{"compound": "calcium-doped ZnO, hexagonal BN-like polymorph with planarity enforced, 8.33% cation-site doping", "system": "on a wurtzite-phase (0001) template at -2% epitaxial strain, single quasirandom Zn44Ca4O48 supercell", "method": "r2SCAN+rVV10", "remark": "not checked against measurements", "a-axis lattice constant [Å]": 3.206, "c-axis length [Å]": 5.315}
{"compound": "rock-salt MgO supercell with 4 of its 16 Mg atoms replaced by Be", "system": "one SQS, (111) film clamped to the NbN lattice, space group P1, pseudocubic axes a ≤ b ≤ c", "method": "DFT-PBEsol", "remark": "not checked against measurements; the rock-salt cell is probably only metastable; the rock-salt cell is far from its ideal form; for one orientation of the dopants; the film keeps a shear from its dopants' order", "a-axis lattice constant [Å]": 4.255, "b-axis lattice constant [Å]": 4.272, "cell length c [Å]": 4.460}